Simulation summary

When orthorhombic ReRb3O4 [Imm2] (+2.4% strain along [001], no Poisson relaxation) is calculated with r²SCAN0, the reflectance at 589 nm is 7.909 %, the refractive index at 589 nm is 1.783, the extinction coefficient at 589 nm is 0.000, the refractive index at 193 nm is 2.068 and the extinction coefficient at 193 nm is 0.292.